Relaxed structures from a DFT study of interstitial H near the interface of Al2O3 on Si(001)

They can include metastable forms and reference structures, such as a clean host or a free molecule. Learned potentials proposed many of the starting structures, and made any amorphous part.

A periodic cell (Al108H9O186Si208, charge -1), relaxed in HSE06:
511
Lattice="10.8885 10.8885 0 -10.8885 10.8885 0 0.0498 0.3116 31.9149" pbc="T T T"
O 1.449 4.236 0.087
O 4.043 7.1 0.127
O -6.834 7.085 0.153
Si 0.184 16.343 0.333
Si 0.243 5.294 0.548
Si -5.754 5.916 0.549
Si 5.116 5.928 0.532
Si -4.858 10.431 0.491
Si 6.024 10.423 0.53
Si -2.486 13.488 0.531
Si -2.506 2.581 0.556
Si -0.18 0.457 0.687
Si 2.565 3.184 0.72
Si -7.841 8.252 0.713
Si 3.047 8.261 0.719
Si -3.13 8.77 0.658
Si 7.758 8.774 0.661
Si -0.168 11.336 0.654
Si 3.249 13.444 0.804
H 4.261 12.351 0.95
Si 1.397 6.963 1.815
Si 6.83 6.969 1.832
Si -3.984 12.236 1.825
Si -1.227 15.079 1.786
Si 1.367 17.862 1.77
Si -1.316 4.168 1.891
Si -4.065 6.981 1.852
Si -1.368 9.713 1.885
Si 9.516 9.709 1.899
Si 6.905 12.226 1.867
Si 1.473 12.408 1.941
Si 1.438 1.553 1.983
Si 4.123 4.343 1.982
Si -6.562 9.68 1.986
Si 4.326 9.659 2.021
Si 4.178 15.196 1.987
Si -5.343 13.729 3.144
Si -2.624 16.467 3.116
Si -2.665 5.599 3.184
Si 0.057 8.323 3.183
Si -8.022 11.045 3.237
Si 5.597 13.75 3.206
Si 2.698 16.511 3.242
Si 0.064 19.213 3.178
Si 0.019 2.863 3.34
Si 2.728 5.661 3.316
Si -2.66 11.034 3.343
Si 2.848 11.014 3.261
Si 0.06 13.764 3.265
Si 5.569 8.25 3.376
Si -5.336 8.272 3.369
Si 8.24 11.031 3.368
Si -3.982 15.107 4.515
Si -1.307 17.845 4.544
Si -3.975 4.223 4.594
Si 1.403 4.252 4.648
Si -6.78 6.928 4.627
Si -1.306 6.966 4.566
Si -9.44 9.674 4.554
Si 1.444 9.657 4.58
Si -6.705 12.432 4.592
Si -1.275 12.403 4.643
Si 4.185 12.426 4.59
Si 1.406 15.131 4.627
Si -1.295 1.503 4.705
Si 4.133 6.951 4.68
Si -3.988 9.646 4.697
Si 6.904 9.638 4.704
Si -5.381 5.567 5.945
Si -5.354 16.44 5.936
Si -2.651 2.893 6.016
Si 2.797 2.877 5.964
Si 0.046 5.62 5.98
Si -8.112 8.319 5.964
Si -2.623 8.291 6.011
Si 2.778 8.325 5.999
Si -10.783 11.013 5.972
Si 0.094 11.022 5.957
Si 5.512 11.047 5.987
Si -5.375 11.051 5.983
Si -2.655 13.78 5.958
Si 2.798 13.763 5.956
Si 0.045 16.502 5.957
Si -2.616 19.167 6.006
Si 4.168 4.226 7.314
Si -4.024 6.929 7.328
Si -6.75 9.677 7.327
Si -1.26 9.677 7.333
Si 4.14 9.687 7.345
Si -9.444 12.39 7.332
Si -4.006 12.412 7.336
Si 1.439 12.392 7.322
Si -1.302 15.137 7.328
Si 4.154 15.116 7.318
Si -4.014 17.809 7.327
Si 1.42 17.852 7.329
Si -1.255 20.553 7.335
Si -1.29 4.252 7.359
Si 1.424 6.963 7.35
Si 6.871 12.406 7.356
Si 0.07 2.863 8.694
Si -2.661 5.597 8.712
Si 2.811 5.588 8.679
Si -5.38 8.311 8.683
Si 0.078 8.332 8.709
Si 5.513 8.306 8.681
Si -8.105 11.023 8.702
Si -2.629 11.039 8.684
Si 2.778 11.034 8.707
Si 8.262 11.031 8.686
Si -5.38 13.77 8.689
Si 0.059 13.754 8.678
Si 5.498 13.774 8.696
Si -2.653 16.478 8.707
Si 2.8 16.481 8.675
Si 0.081 19.211 8.706
Si 1.44 4.229 10.031
Si -1.301 6.988 10.046
Si -3.996 9.671 10.031
Si 6.895 9.665 10.033
Si -6.738 12.395 10.027
Si 4.141 12.402 10.034
Si 1.427 15.12 10.023
Si -1.298 17.87 10.045
Si -1.291 1.507 10.08
Si -4.02 4.232 10.061
Si -6.731 6.943 10.057
Si 4.163 6.943 10.061
Si -9.468 9.675 10.085
Si 1.418 9.681 10.089
Si -1.293 12.399 10.078
Si -4.017 15.118 10.058
Si -2.689 2.86 11.431
Si -5.334 5.613 11.435
Si 0.071 5.615 11.359
Si -8.103 8.294 11.415
Si -2.655 8.324 11.437
Si 2.786 8.297 11.415
Si -5.342 11.065 11.361
Si 5.546 11.065 11.356
Si -8.113 13.732 11.385
Si -2.69 13.748 11.432
Si 2.765 13.74 11.386
Si -5.33 16.5 11.436
Si 0.068 16.501 11.363
Si -2.652 19.208 11.437
Si -10.835 11.028 11.469
Si 0.051 11.032 11.471
Si -1.324 4.294 12.694
Si -6.683 9.686 12.667
Si 4.206 9.691 12.666
Si -6.703 15.067 12.69
Si 4.18 15.072 12.69
Si -1.329 15.182 12.697
Si 1.403 6.936 12.773
Si -3.967 6.966 12.847
Si -1.348 9.688 12.845
Si 9.542 9.687 12.845
Si -9.463 12.407 12.805
Si -4.039 12.377 12.829
Si 1.421 12.412 12.809
Si 6.849 12.377 12.826
Si 1.402 17.824 12.774
Si -3.965 17.854 12.848
Si -0.03 2.942 14.05
Si 2.842 5.518 14.003
Si 2.839 16.409 14.007
Si -5.345 8.419 14.101
Si 5.546 8.425 14.099
Si -8.009 10.991 14.055
Si 2.88 10.998 14.056
Si -0.038 13.832 14.055
Si -2.589 5.572 14.216
Si 0.008 8.278 14.155
Si -5.419 13.756 14.168
Si 5.469 13.758 14.164
Si -2.591 16.46 14.22
Si 0.008 19.166 14.157
Si -2.724 11.04 14.27
Si 8.166 11.042 14.267
Si -6.719 6.965 15.262
Si 4.172 6.968 15.255
Si 1.461 9.671 15.348
Si 1.457 4.189 15.355
Si -9.425 9.668 15.352
Si 1.45 15.083 15.355
Si -1.377 1.659 15.513
Si -1.384 12.547 15.518
Si -4.033 15.088 15.528
Si 6.861 15.085 15.523
Si -6.778 12.368 15.552
Si 4.11 12.378 15.555
Si -1.274 6.947 15.672
Si -4.109 9.691 15.707
Si 6.781 9.698 15.708
Si -1.276 17.837 15.672
Si -10.41 11.488 16.39
Si 0.477 11.491 16.387
Si -5.171 5.898 16.64
Si 5.716 5.908 16.641
Si 2.688 8.133 16.605
Si -8.725 13.173 16.564
Si 2.157 13.181 16.563
Si 2.688 19.02 16.615
Si 0.53 5.804 16.749
Si 0.526 16.696 16.753
Si -2.902 8.109 17.017
Si -2.931 13.613 17.05
Si 7.974 13.619 17.048
Si -2.9 19.003 17.016
O 1.582 7.017 17.127
Si -5.29 11.323 17.091
Si 5.606 11.34 17.09
O 1.58 17.906 17.134
O -4.021 6.916 17.262
O -4.025 17.816 17.271
O -3.925 12.275 17.505
O 6.98 12.281 17.505
H 4.944 5.348 17.766
O -7.301 8.709 17.808
O 3.589 8.712 17.796
H -10.725 11.19 17.815
H 0.164 11.194 17.813
H 4.955 16.22 17.768
O 2.176 2.354 18.224
O 0.442 5.048 18.198
O 2.15 13.255 18.222
O 0.43 15.941 18.201
O -2.37 8.757 18.387
O 8.534 8.765 18.38
O -2.583 3.349 18.476
O -2.609 14.232 18.478
O -5.696 11.264 18.723
O 5.194 11.293 18.719
Al 1.049 3.627 19.252
O -9.417 10.033 19.294
O 1.471 10.037 19.289
Al -9.283 11.74 19.289
Al 1.588 11.747 19.284
Al 1.02 14.521 19.259
Al -3.88 11.771 19.415
Al 7.023 11.786 19.416
Al -7.163 8.252 19.465
Al 3.711 8.268 19.456
O 2.482 4.662 19.62
O -5.463 7.6 19.62
O 5.405 7.6 19.634
O -2.126 11.489 19.6
O 8.779 11.497 19.613
O 2.453 15.55 19.642
O 0.337 2.047 19.681
O 0.317 12.938 19.686
Al 1.14 6.043 19.763
O -5.5 15.588 19.833
O 5.344 15.604 19.841
Al 1.136 16.935 19.774
O -2.993 5.6 19.88
Al -2.263 9.624 19.934
Al 8.641 9.626 19.931
O -2.987 16.491 19.87
O 2.224 7.475 19.99
O 2.231 18.361 20.003
Al -4.659 6.133 20.079
O -0.218 7.197 20.1
Al -4.646 17.032 20.073
O -0.212 18.099 20.108
Al -3.227 3.766 20.161
Al -3.264 14.655 20.156
O -3.997 10.153 20.311
O 6.903 10.159 20.283
O -4.325 13.181 20.315
O 6.581 13.202 20.311
Al 0.832 8.779 20.354
Al -6.451 11.092 20.42
Al 4.425 11.129 20.402
Al 0.844 19.672 20.373
O -7.997 11.936 20.507
O 2.879 11.966 20.491
Al -1.054 1.587 20.639
Al 3.889 4.417 20.597
O 0.245 4.672 20.562
Al -1.085 12.48 20.632
Al 3.86 15.317 20.621
O 0.206 15.576 20.563
Al -1.783 6.619 20.725
O -6.61 9.397 20.694
O 4.271 9.431 20.663
Al -1.775 17.499 20.716
O -0.743 9.616 20.804
O -0.735 20.511 20.82
Al -4.871 8.702 20.981
Al 6.002 8.739 20.953
O -2.832 8.095 21.094
O -2.82 18.985 21.079
O -1.81 3.119 21.173
O -1.845 14.004 21.165
O -6.769 13.908 21.644
O 4.114 13.916 21.658
O -4.796 6.61 21.815
O 6.111 6.586 21.812
O -5.66 11.609 21.924
O 5.237 11.629 21.9
O -0.268 0.916 22.044
O 3.404 5.485 22.021
O -0.321 11.804 22.045
O 3.385 16.385 22.045
Al -0.447 4.411 22.15
O 1.345 9.184 22.106
Al -8.105 12.791 22.061
Al 2.764 12.811 22.053
Al -5.046 13.378 22.076
Al 5.843 13.402 22.084
O -3.972 14.933 22.066
O 6.934 14.945 22.059
O 1.361 20.09 22.133
O -1.803 5.675 22.247
Al -0.444 15.318 22.166
O -1.816 16.566 22.245
O 1.51 3.122 22.367
O 1.494 14.036 22.364
Al -0.277 10.018 22.518
Al -0.269 20.913 22.535
O -4.682 9.13 22.746
O 6.19 9.144 22.712
Al 4.652 6.456 22.767
Al 4.641 17.346 22.786
Al -2.708 8.429 22.908
Al 8.195 8.434 22.883
Al -4.227 10.923 22.917
Al 6.654 10.932 22.901
O -3.534 12.553 22.917
O 7.365 12.555 22.902
Al -2.569 3.118 22.986
Al 2.168 4.634 22.986
Al -2.575 14.007 22.976
Al 2.165 15.529 23.03
Al -3.686 5.565 23.13
O 0.715 5.592 23.05
Al -3.674 16.458 23.111
O 0.71 16.496 23.072
O 3.964 7.958 23.229
O -0.917 8.282 23.178
O -2.547 10.206 23.244
O 8.329 10.206 23.242
O -0.907 19.186 23.194
O -6.919 7.96 23.274
O -8.739 11.783 23.341
O 2.098 11.769 23.28
Al 2.399 8.736 23.395
Al -8.471 8.766 23.43
O -0.835 14.045 23.443
Al 0.404 1.771 23.54
O -0.824 3.147 23.454
Al 0.392 12.669 23.515
Al -0.009 6.969 23.941
O -3.256 7.14 23.987
O -5.601 13.613 23.977
O 5.331 13.653 23.993
O -5.415 16.449 24.006
O 5.48 16.444 24.004
Al 0.003 17.878 23.975
O -3.261 18.045 23.958
Al 4.944 9.192 24.25
O -0.162 10.794 24.239
O -2.935 4.343 24.322
Al -5.92 9.173 24.291
O -2.938 15.24 24.322
O -0.194 21.729 24.254
O 2.978 4.124 24.444
O -5.149 10.817 24.509
O 5.722 10.829 24.478
O 2.993 14.977 24.452
O 1.445 7.815 24.567
O 1.455 18.735 24.596
O 3.168 9.748 24.67
O -7.677 9.779 24.699
Al -6.146 15.082 24.718
Al -1.774 10.474 24.837
Al 9.08 10.494 24.842
Al 4.741 15.102 24.772
Al 2.121 11.31 25.046
Al -8.72 11.323 25.099
Al -5.794 12.305 25.101
Al 5.072 12.317 25.076
O 1.051 2.036 25.316
O 1.007 12.911 25.287
O -0.638 6.126 25.353
O -0.66 17.051 25.372
Al -2.035 5.061 25.613
Al 7.345 7.703 25.64
O 5.652 8.302 25.622
O 3.427 12.408 25.554
Al -2.045 15.981 25.613
Al -3.523 7.678 25.688
O -5.229 8.264 25.668
O -2.362 9.043 25.688
O 8.511 9.058 25.699
O -7.425 12.456 25.697
Al 2.328 3.139 25.861
Al 2.285 14.008 25.879
Al 1.961 8.429 26.193
O -2.355 11.487 26.181
O 8.485 11.499 26.191
Al 1.953 19.283 26.246
O -9.451 10.205 26.439
O 1.426 10.205 26.433
O -3.214 17.012 26.437
O -3.17 6.095 26.475
O -6.4 15.226 26.491
O 4.499 15.309 26.538
O 1.772 15.79 26.497
O 1.851 4.883 26.604
O -5.005 12.903 26.577
O 5.823 12.905 26.585
O -1.03 4.217 26.824
O 3.435 7.444 26.76
O 3.4 18.268 26.843
Al 0.271 5.731 26.913
O -1.052 15.166 26.864
Al 0.266 16.604 26.95
Al 3.405 5.711 27.076
O 0.761 7.504 27.163
Al -3.522 12.262 27.198
Al 7.305 12.271 27.208
Al 3.249 16.501 27.166
O 0.717 18.414 27.189
Al -5.776 8.068 27.435
Al 5.15 8.152 27.414
Al -2.666 9.757 27.351
Al 8.179 9.776 27.358
O 7.16 8.319 27.635
O 2.857 13.689 27.587
O -3.633 8.287 27.658
Al -10.492 10.861 27.739
Al 0.421 10.888 27.749
Al -6.164 13.742 27.684
O -8.137 13.758 27.723
Al 4.695 13.779 27.707
O -0.954 9.745 27.934
O -0.988 20.638 27.941
Al -1.239 2.984 28.019
Al -1.209 13.913 28.036
Al -3.284 6.603 28.203
O -3.836 10.886 28.223
O 7.02 10.899 28.244
O -2.919 13.541 28.195
O 7.94 13.543 28.199
Al -3.354 17.512 28.154
O -0.28 1.526 28.337
O -5.228 6.571 28.338
O 5.598 6.557 28.253
O -6.211 9.418 28.382
O 4.654 9.451 28.401
O -0.302 12.428 28.353
Al -0.253 8.157 28.468
Al -0.314 19.039 28.488
O -1.469 6.929 28.595
O -1.597 17.886 28.579
O 0.497 5.237 28.68
Al 1.894 4.197 28.801
O 3.308 5.272 28.846
O -6.458 12.23 28.787
O 0.441 16.302 28.777
O -9.101 10.95 28.93
O 1.813 11.044 28.92
O 4.432 12.286 28.887
Al 2.687 12.573 28.916
Al -8.185 12.43 28.951
O -5.306 14.658 28.966
O 5.594 14.696 28.976
O 3.242 16.171 28.98
Al -5.431 10.738 29.121
Al 5.412 10.781 29.162
O -2.91 5.224 29.303
O -3.002 16.123 29.251
Al 4.988 5.397 29.418
Al -3.622 14.525 29.533
Al 4.97 16.299 29.45
Al -1.074 5.425 29.634
Al 7.266 14.544 29.553
Al -1.205 16.405 29.631
O -0.977 3.516 29.697
O -0.983 14.466 29.711
Al 1.711 15.532 29.744
O 0.634 8.655 29.804
O 1.652 2.713 29.869
O 1.616 13.685 29.868
O 0.533 19.504 29.867
Al -0.021 2.084 30.172
Al -0.023 12.996 30.159
Al 1.468 10 30.335
Al -9.485 9.947 30.37
O -5.162 10.901 30.84
O 5.73 10.877 30.88
O -10.464 11.338 31.047
O 0.428 11.343 31.019
O -5.377 16.45 31.032
O 5.549 16.449 31.053
O -0.575 6.014 31.186
H -2.654 8.694 31.196
H 8.239 8.725 31.196
O -3.345 14.063 31.156
O 7.545 14.059 31.173
O -0.93 17.072 31.215
H 3.32 14.009 31.272
O 1.432 15.923 31.424
O -8.258 9.587 31.478
O 2.623 9.623 31.515
H -7.487 13.746 31.546
O -1.085 1.996 31.895
O -1.085 12.874 31.871
